DFT results

Formula  Space group  Theory  Formation energy from the elements [eV/atom]  experiment
La2C3O9  R-3c  HSE06  -2.3  La2C3O9 (phase not stated): formation enthalpy = -750.9 kcal/mol (298 K)
chalcopyrite InAgSe2  -  r²SCAN+rVV10  -0.5  formation enthalpy = -241.8 kJ/mol
NaSiBO4  Pca21  r2SCAN  -2.7  -
Rb2Ti6O6N3  P-31m  r2SCAN  -2.5  -